1. β-trisilicon tetranitride (space group P63/m), Sc dopant on a Si site, 0 charge state, S = 1/2, symmetry close to Cs: r²SCAN on HSE06 geometries total spin population on the N atoms 1.01 electrons, total spin population on the Sc atoms -0.01 electrons, total spin population on the Si atoms 0.00 electrons
2. ZrSiO4 (space group I41/amd), N on O's site next to N on O's site, charge +1, spin 1/2, about C1 symmetry: DD-PBE0 on HSE06 geometries (remark: a lower, rearranged state exists) total spin population on the N atoms 0.84 electrons, total spin population on the O atoms 0.08 electrons, total spin population on the Si atoms 0.04 electrons, total spin population on the Zr atoms 0.04 electrons
3. cubic yttrium(III) oxide (space group Ia-3), N dopant on an O site complexed with an O vacancy defect, defect charge 0, electron spin 1/2, point symmetry ~C1: DFT-HSE06 total spin population on the N atoms 0.03 electrons, total spin population on the O atoms 0.23 electrons, total spin population on the Y atoms 0.73 electrons
4. m-zirconium oxide, N dopant on an O site complexed with a Ti dopant on a Zr site, q = 0, S = 1/2, 3-fold coordinated O site with a mean Zr–O distance of 2.09 Å, approximate C1 symmetry: DD-PBE0 on HSE06 geometries (remark: this charge is never the stable one) total spin population on the N atoms 0.85 electrons, total spin population on the O atoms 0.18 electrons, total spin population on the Ti atoms -0.03 electrons, total spin population on the Zr atoms 0.00 electrons